DFT results

Task: estimate the DFT (r2SCAN) result for Zr3Pt2CuIn2Sb(001) surface (I-4m2).
Answer: surface energy 1.87 J/m²

Task: estimate the DFT (r2SCAN) result for the (310) surface of BaIr4Sb12 (barium iridium antimonide) (Im-3).
Answer: surface energy 0.74 J/m²

Task: estimate the DFT (r2SCAN) result for ordered KIn0.5Ga0.5Se0.5S1.5(110) surface (C2/c).
Answer: surface energy 0.38 J/m²

Q: What does r2SCAN+rVV10 give for the (110) surface of Sr2Pt intermetallic (Fm-3m)?
A: The surface energy is 0.70 J/m².

Task: estimate the r2SCAN+rVV10 result for K2NH2(11-2) surface (C2) (remark: perhaps lowered by a distortion).
Answer: surface energy 0.13 J/m²

Task: estimate the DFT (r2SCAN) result for the (11-28) surface of Be3AlN3 (P63/mmc).
Answer: surface energy 1.96 J/m²

Task: estimate the r2SCAN+U result for CuAl2O4H(0001) surface (R-3m).
Answer: surface energy 0.65 J/m²

Q: What does DFT (r2SCAN) give for TiGe2O6(110) surface (P42/mnm)?
A: The surface energy is 0.91 J/m².

Q: What does r2SCAN+rVV10 give for the (110) surface of BaLa27As26 (barium lanthanum arsenide) (Pm-3m)?
A: The surface energy is 0.82 J/m².

Task: estimate the DFT (r2SCAN) result for the (150) surface of V3NiO (vanadium nickel oxide) (Cmcm) (remark: perhaps lowered by a distortion).
Answer: surface energy 1.74 J/m²

Task: estimate the DFT (r2SCAN) result for ReAu5Bi3Sb3As6(11-20) surface (P-3).
Answer: surface energy 0.45 J/m²

Q: What does DFT (PBEsol) give for Y5Ge3C(0001) surface (P63/mcm)?
A: The surface energy is 1.11 J/m².

Task: estimate the r2SCAN+rVV10 result for the (0001) surface of CsTh2As2P (P3m1) (another cut) (remark: may be polar).
Answer: surface energy 0.90 J/m²

Task: estimate the r2SCAN+rVV10 result for Ga5AlSb5As(010) surface (Pmm2).
Answer: surface energy 0.68 J/m²

Task: estimate the DFT (PBEsol) result for the (111) surface of ZrVSi (P4/nmm).
Answer: surface energy 2.43 J/m²

Q: What does DFT (r2SCAN) give for the (102) surface of BeAl2GeAs4 (I-42m)?
A: The surface energy is 0.88 J/m².